According to r²SCAN+rVV10, RbBi₂Br₇ (P1̄, #2) has a bulk modulus B of 16 GPa.
According to r²SCAN, Mn2Fe3Al4 (P-3m1) has a net transport spin polarization along the majority-spin direction of 79 %, a minimum plasma frequency over all directions of 5.14 eV, a largest plasma energy ħω_p along any direction of 5.19 eV, a resistivity scaling figure of merit ρ_0 × λ of 12.2 10⁻¹⁶ Ω m², a resistivity–mean free path product along the most favorable axis of 11.4 10⁻¹⁶ Ω m² and a ρλ along the worst axis of 12.6 10⁻¹⁶ Ω m².
At the r²SCAN level, the PuPd₈(101) surface (I4/mmm, #139) shows a surface energy per unit area of 1.63 J/m².
At the r²SCAN+rVV10 level, In2GeSe4 (I222) shows a shear modulus G of 14 GPa and a modulus of elasticity in tension of 34 GPa.
At the an optimally tuned hybrid (PBE-based, with a spin-orbit correction) level, chalcopyrite copper aluminum telluride shows a computed direct–fundamental bandgap difference (optimally tuned hybrid functional) of 0.00 eV.
According to r²SCAN, the (11-21) surface of ZnS (P63mc) has a surface energy per unit area of 0.60 J/m².
According to r²SCAN+rVV10, TlSbCl₄ (P2₁/c, #14) has a computed energy gap of 3.42 eV.
According to r²SCAN, Cs₁₂KAu₄ (Im3̄, #204) has a bulk modulus B of 3 GPa.
According to HSE06, as a correction to r²SCAN+U+rVV10, the α-manganese molybdate(110) surface (against: GaAs) has a HSE06-calculated ionization energy (IE) of 6.37 eV and an electron affinity (EA) from the HSE06 hybrid functional of 2.94 eV.
According to r²SCAN, Cu₃InTe₄ (I4̄2m, #121) has a net magnetic moment μ of 0.00 μB per atom.
According to r²SCAN+rVV10, the (001) surface of Cs3NaTe4 (Immm) has a surface energy per unit area of 0.21 J/m².
According to r²SCAN, CN (R3̄m, #166) has a volume of 11.5 Å³/atom.
As measured, LiMgN (antifluorite type) has a density of 2.41 g/cm³. According to r²SCAN, LiMgN (Pnma) has a ρ of 2.43 g/cm³, an E_hull (compound itself excluded from the hull) of -63 meV atom⁻¹ and a cohesive energy of 3.47 eV per atom.
At the HSE06 level, K₂LiTa₆O₁₂(PO₄)₃ (P1, #1) shows a computed energy gap of 4.74 eV.
According to r²SCAN+rVV10, Cu₂SnSe₂S (Cc, #9) (elements: metals) has a minimum site-exchange energy of two unlike atoms of 0.98 eV.
At the r²SCAN level, Ca122 (CaFe₂As₂) (I4/mmm, #139) shows a heat of formation of -0.58 eV per atom.
According to r²SCAN, Ce₂Ru₃Ir₃B₄ (P6/mmm, #191) has a volume of 13.3 Å³/atom.
According to r²SCAN, Ti₅MoN₆ (C2/m, #12) has a volume of 9.6 Å³/atom.
At the HSE06 level, magnesium telluromolybdate (MgMoTeO₆) (P2₁2₁2, #18) shows a computed min. direct gap of 4.28 eV.
At the r²SCAN+rVV10 level, Ir3AsSe7 (R3) shows a ρ of 9.39 g/cm³, an E_hull (compound itself excluded from the hull) of -47 meV atom⁻¹ and a cohesive energy of 4.53 eV per atom.
According to r²SCAN, a neutral Pb vacancy in cubic PbTiO3 (Pm-3m) has a vacancy-induced Δμ_tot of 0.73 Bohr magnetons.
At the r²SCAN level, the Li₄Mg(011̄2) surface (R3̄m, #166) shows a surface energy per unit area of 0.59 J/m².
According to r²SCAN, Hf2Ti3Si4 (P21/c) has a shear modulus G of 111 GPa and a modulus of elasticity in tension of 269 GPa.
According to r²SCAN, the Sc₁₆RhAl₄₇(101) surface (I4/mmm, #139) has a surface energy per unit area of 1.42 J/m².
According to HSE06, CaCl2-type platinum(IV) oxide has a computed min. direct gap of 2.19 eV.
According to HSE06 with spin-orbit coupling where it matters, averaged at 300 K, over all directions, In₂AlP₃ (Cc, #9) (carriers: holes) has an average hole effective mass (HSE06) of 0.61 m_e.
At the r²SCAN+rVV10 level, the (10-10) surface of Dy3CuSnSe7 (P63) shows a surface energy per unit area of 0.66 J/m².
According to HSE06 with spin-orbit coupling where it matters, at 300 K, orthorhombic strontium stannate (Pnma, #62) has an electron density-of-states effective mass (HSE06) of 0.34 m_e.
At the r²SCAN level, Zr₅Sn₂C₃ (R3̄m, #166) shows a volume of 17.1 Å³/atom.
At the r²SCAN+rVV10, against HSE06's band edges level, a Hᵢ center in kesterite Cu₂BeSnSe₄ shows a distance of the deepest charge transition level from the closer band edge of 0.21 eV, a donor energy level below the bottom of the conduction band of 0.21 eV, an acceptor charge transition level referenced to the VBM of 1.02 eV and a formation energy of interstitial H⁺ with the Fermi level at the valence band maximum of 1.10 eV.
According to r²SCAN+rVV10, the (010) surface of Cd5TeSe4 (Imm2) has a surface energy per unit area of 0.43 J/m².
At the r²SCAN level, the HfZr₃O₈(112) surface (P1̄, #2) shows an ionisation energy of 6.82 eV.